Calculated properties

V9Fe3Ga4 (Pm)
functional: DFT-PBE
volume: 12.9 Å^3/atom

Mn₂Cd₃Te₅ (R3̄m)
functional: MACE-MPA-0 (machine-learned potential)
remark: not the ground state
volume: 27.3 Å^3/atom

Sc2PbSnO6 (P4/mmm)
functional: DFT (r2SCAN)
remark: doubtful: two programs disagree under PBEsol
near-Fermi-level density of states (DOS, window half-width ≈ 0.2 eV): 0.495 states/eV per atom

Cu₃AgO₂ (R3̄m)
functional: MACE-MPA-0+D3(BJ) (machine-learned potential)
remark: without LO-TO splitting
highest-frequency Γ mode without LO–TO splitting: 607 cm^-1

ordered Ga₀.₂Al₀.₈Sb (R3m), (0001) plane strained biaxially by +0.75%
functional: DFT (LDA)
volume: 28.6 Å^3/atom

Ge3Si13 (Pm), +0.75% biaxial strain in the (001) plane
functional: PET-OMat-S (machine-learned potential)
volume: 21.2 Å^3/atom

AlB₃N₃P (Pmm2)
functional: SCAN
hole effective mass (harmonic mean over directions): 0.885 m_e

Sn5ZnO6 (Pmm2), -1% uniaxial strain along [010]
functional: PBE+D3
remark: doubtful: the gap is so narrow that the bands may be crossed or inverted
calculated band gap: 0.12 eV

orthorhombic-I HfO₂ (Pbca), (001) plane strained biaxially by -1.6%
functional: DFT-PBEsol
first-shell O bond distance (max.): 2.196 angstrom
strain along the (001) plane normal: 1.141 %

Mg₄SrBaP₄ (P3̄m1)
functional: DFT-PBE
wavenumber of the lowest-lying optical phonon at the Brillouin zone centre (negative if imaginary): 64.51 cm^-1

NbZrHfN₃ (I4mm)
functional: DFT-PBE
near-Fermi-level density of states (DOS, window half-width ≈ 0.2 eV): 0.351 states/eV per atom

CaGe₂ (P6/mmm)
functional: DFT (LDA)
crystallographic density Dx: 4.729 g/cm³
average distance from each atom to its closest neighbor: 2.729 angstrom
a-axis lattice constant: 4.314 angstrom
lattice constant c: 4.037 angstrom
average Ca-site bond length (12 nearest neighbors): 3.206 angstrom

MgCuBi (P4/nmm)
functional: DFT-PBEsol
a-axis lattice constant: 4.402 angstrom
lattice constant c: 6.436 angstrom
crystallographic density Dx: 7.904 g/cm³
average distance from each atom to its closest neighbor: 2.778 angstrom

MgGe2SnSe5 (P3m1)
functional: SCAN
remark: doubtful
near-Fermi-level density of states (DOS, window half-width ≈ 0.2 eV): 0.172 states/eV per atom

B2 AlCo, at a pressure of 15 GPa
functional: DFT (LDA)
volume: 10.3 Å^3/atom

Sc3Hf2N3O4 (Immm), on the lattice of Sc3Ti2N3O4
functional: DFT (LDA)
near-Fermi-level density of states (DOS, window half-width ≈ 0.4 eV): 0.118 states/eV per atom

IrCuAl2 (P4/mmm)
functional: MACE-MPA-0 (machine-learned potential)
wavenumber of the lowest-lying optical phonon at the Brillouin zone centre (negative if imaginary): 97.86 cm^-1

Cu₂Pt (P3̄m1)
functional: DFT-PBE
crystallographic density Dx: 13.27 g/cm³
average distance from each atom to its closest neighbor: 2.587 angstrom
a-axis lattice constant: 2.699 angstrom
lattice constant c: 6.393 angstrom
average Cu-site bond length (12 nearest neighbors): 2.656 angstrom

Cs2TlInBr6 (Fm-3m), at 1.5 GPa
functional: DFT-PBEsol
a-axis lattice constant: 11.23 angstrom
crystallographic density Dx: 4.991 g/cm³
average distance from each atom to its closest neighbor: 2.944 angstrom
average Tl-site bond length (6 nearest neighbors): 2.969 angstrom

willemite-II Si₃N₄ (I4̄3d), (001) plane strained biaxially by -1%
functional: DFT (LDA)
calculated band gap: 3.85 eV
measured: unstrained Si3N4 (amorphous): band gap = 5.0 eV (stoichiometric)

SbSBr (Pnma)
functional: DFT (LDA)
calculated min. direct gap: 1.692 eV
measured: optical gap = 2.2 eV (approximate, light absorption)

Ga₃P₂As (P3m1), same cell size and shape as In₃P₂As
functional: DFT-PBEsol
remark: doubtful
modulus of rigidity (Hill average): 31.97 GPa
polycrystalline Young's modulus (Hill): 63.83 GPa
elastic modulus C11: 64.41 GPa
elastic modulus C12: 2.09 GPa
elastic modulus C13: -3.15 GPa
elastic modulus C33: 70.38 GPa

RbK₃SeO₄ (R3m)
functional: DFT-PBE
remark: doubtful
electron effective mass: 2.53 m_e

Al₆NbTi (P4/mmm)
functional: revTPSS
near-Fermi-level density of states (DOS, window half-width ≈ 0.2 eV): 0.294 states/eV per atom

CsCl-type AlRh
functional: DFT-PBEsol
bulk elastic modulus: 213 GPa

ordered Cd₀.₅Zn₀.₅Se (P6₃mc), (0001) plane strained biaxially by +3%
functional: PET-OMat-S (machine-learned potential)
remark: without LO-TO splitting
highest-frequency Γ mode without LO–TO splitting: 215 cm^-1

Sn₆Co₃Nd (Pmmn)
functional: DFT-PBE
volume: 20.4 Å^3/atom

HgP4 (P41212)
functional: DFT (LDA)
remark: doubtful
hole effective mass (harmonic mean over directions): 1.052 m_e

ordered Mg₀.₂Cd₀.₈Te (I4̄m2)
functional: DFT-PBEsol
electron effective mass: 0.08 m_e

Sn₂GeSiO₈ (I4̄)
functional: SevenNet-l3i5+D3(BJ) (machine-learned potential)
volume: 10.3 Å^3/atom

Mo₅B₆ (Cmmm)
functional: SevenNet-0 (machine-learned potential)
wavenumber of the lowest-lying optical phonon at the Brillouin zone centre (negative if imaginary): 45.97 cm^-1

AlY₂ScO₆ (R3)
functional: DFT-PBE
crystallographic density Dx: 4.638 g/cm³
average distance from each atom to its closest neighbor: 2.039 angstrom
a-axis lattice constant: 5.482 angstrom
lattice constant c: 14.27 angstrom
average Y-site bond length (6 nearest neighbors): 2.283 angstrom